{"formula": "Ag1 Al1 Se1 Te1", "sg": "Cc", "case": "electron carriers", "xc": "r2SCAN with spin–orbit coupling", "highest power factor over relaxation time (300 K) [×10¹⁰ W/(m K² s)]": 1.5, "highest power factor over relaxation time (600 K) [×10¹⁰ W/(m K² s)]": 4.2, "highest power factor over relaxation time (900 K) [×10¹⁰ W/(m K² s)]": 7.7}
{"formula": "Sr2CaV2O8", "sg": "R-3m", "case": "electrons", "xc": "HSE06 with spin–orbit coupling", "highest power factor over relaxation time (300 K) [×10¹⁰ W/(m K² s)]": 15, "highest power factor over relaxation time (600 K) [×10¹⁰ W/(m K² s)]": 23, "highest power factor over relaxation time (900 K) [×10¹⁰ W/(m K² s)]": 24}
{"formula": "TiRuGe", "sg": "Ima2", "case": "electrons", "xc": "r2SCAN with spin–orbit coupling", "remark": "The undoped crystal's own electrons and holes change the coefficient by 10 μV/K or more up to 10²¹ per cm³ at 300 K, up to 10²¹ at 600 K and up to 10²¹ at 900 K, and the second set's often at heavier doping and lower temperature too. Those values, of which some even have their sign reversed, hang on the overlap, and on giving electrons and holes the same relaxation time. HSE06 gives these bands no gap", "highest power factor over relaxation time (300 K) [×10¹⁰ W/(m K² s)]": 0.0031, "highest power factor over relaxation time (600 K) [×10¹⁰ W/(m K² s)]": 0.19, "highest power factor over relaxation time (900 K) [×10¹⁰ W/(m K² s)]": 0.56}
{"formula": "Rb2PdC2", "sg": "P-3m1", "case": "electrons", "xc": "r2SCAN with spin–orbit coupling", "highest power factor over relaxation time (300 K) [×10¹⁰ W/(m K² s)]": 11, "highest power factor over relaxation time (600 K) [×10¹⁰ W/(m K² s)]": 28, "highest power factor over relaxation time (900 K) [×10¹⁰ W/(m K² s)]": 44}